When the band of the Si-O stretch of OH bonded to Hf and Si (mixed with the motion of the slab's own bonds; one mode per cell) at the reacting site after the step O-HfCl3* + NH3 → O-HfCl2(NH2)* + HCl (earlier: HfCl4 binds at O-H and loses Cl as HCl) on α-cristobalite SiO2(101) surface with 4.9 single silanol groups per nm² (1.6 nm² cell) is calculated with DFT-PBEsol (remark: the product may have lower forms), the mean length of the stretching bonds is 1.680 Å. We ran r2SCAN+rVV10 on the band of the antisymmetric C-H stretch of CH3 bonded to N (the lower in wavenumber of 2 such; 5 modes per cell) at the reacting site after the step Si-H* + Hf(NEtMe)4 → Si-Hf(NEtMe)3* + HNEtMe on H–Si(100)(2×1) with one Si–H bond per dimer atom (1.2 nm² cell) (remark: the product may have lower forms) and found that its mean length of the stretching bonds is 1.100 Å and its Cartesian force constant between the bond's two atoms (along the bond) is 27.8 eV/Å². We ran DFT-PBEsol on the band of the symmetric N-H stretch of hydrogen-bonded NH2 bonded to Si (the higher in wavenumber of 2 such; 2 modes per cell) at the reacting site after the step N-MoF5* + N2H4 → N-MoF4(NHNH2)* + HF (earlier: MoF6 binds at N-H and loses F as HF; one surface proton had also moved) on NH2/NH-terminated β-Si3N4(0001) (6.0 NH2 nm⁻², 6.0 NH nm⁻²) (1.5 nm² cell) (remark: the product may have lower forms) and found that its mean length of the stretching bonds is 1.023 Å.